When S substituting for O (next to 2 Hf and 1 W) in Hf2WTiO8 (C2) (1 in 24) is calculated with rMS-RPBEl, the cell spin magnetic moment is 5.825 μ_B. We ran PBEsol on a zircon-type PrCrO4(110) slab (7.7 Å thick layer) and found that its mean nearest-neighbour distance is 1.801 Å, its slab thickness d between the centres of the outermost atoms is 7.005 Å and its closest atom–atom distance is 1.669 Å. When Ti3Ru4Al (I4/mmm) is calculated with PBEsol+DMFT, the max. long-lived d moment (PM state) is 0.037 μ_B, the highest instantaneous on-site magnetic moment of the d electrons is 1.543 μ_B and the mass enhancement factor is 1.098. When Cl on the O site (site 8 of 9) in Al2O3 (Pm) (substituted fraction x = 1/18) is calculated with MS-PBEl, the cell spin magnetic moment is 1 μ_B and the maximum local spin moment is 0.089 μ_B. We ran rev-vdW-DF2 on Ir substituting for Rh (next to 1 Mn, 5 Rh and 8 Ti) in Ti4MnRh3 (P4/mmm) (1 in 12) (remark: doubtful: the cells may differ in a second way, such as a distortion that only some of them made, so their differences needn't come from the stated change) and found that its density of states within about 0.4 eV of the Fermi energy is 0.803 states/eV per atom. When SnGeSi7C3 (Cm) is calculated with MS2 (remark: doubtful: it includes the strain energy of another functional's geometry), the E_mix (ref. Ge2Si7C3 and Sn2Si7C3, both Cm) is 49.13 meV atom⁻¹. We ran r2SCAN+D3(BJ)-ATM on an YHOSe(100) slab (P21/m) (5.1 Å thick layer) and found that its electron affinity χ is 2.67 eV. When the neutral F vacancy in TlGaF6 (R-3) (supercell size: 32 atoms) is calculated with HSE06, the calculated HOMO-LUMO energy gap ΔEHL is 1.149 eV, the cell spin magnetic moment is 1 μ_B and the maximum local spin moment is 0.485 μ_B. We ran PBEsol+D3 on the neutral Cd self-interstitial in Li2Cd2PSb (R3m) (24 atoms per supercell, pure elements as reference) (remark: doubtful: it includes the strain energy of another functional's geometry) and found that its E_form is 1.46 eV. We ran r2SCAN+rVV10 on Ba on the Y site in YB6 (Pm-3m) (substituted fraction x = 1/4) and found that its ΔE_sub is -0.26 eV. When Ti3In (Pm-3n) is calculated with HSE06, the density of states within about 0.4 eV of the Fermi energy is 0.991 states/eV per atom. When Zr6IrSb2 (P-62m) is calculated with BEEF-vdW, the density of states within about 0.4 eV of the Fermi energy is 0.839 states/eV per atom.